DFT results

| Compound | System | Theory | Remark | Arrhenius activation energy of the reaction from the adsorbed state (250 °C) [eV] | Log10 of the rate constant of the reaction from the adsorbed state in s⁻¹ (250 °C) | Log10 of the reverse rate constant in s⁻¹ (250 °C) | Log10 of the forward rate per site in s⁻¹, ignoring the reverse reaction (250 °C) |
|---|---|---|---|---|---|---|---|
| a-SiO2 with an OH site density of 4.1 sites/nm² | reaction OctSH → C8H17S* + H* (by S-H scission, opening one of the surface's Si-O bonds; OctSH = 1-octanethiol), surface cell area 2.90 nm², p = 10 Pa | transition-state theory on rev-vdW-DF2//r²SCAN+rVV10 | this method missed its lab check on sticking probabilities; a lower path may exist; one patch of a glass that a learned potential made; the slab has a lower form; with estimated vibrations | 1.67 | -4.1 | 4.0 | -9.8 |